{"formula": "Zn₂ScSbSO₅", "sg": "P1, no. 1", "xc": "HSE12", "calculated band gap [eV]": 3.41}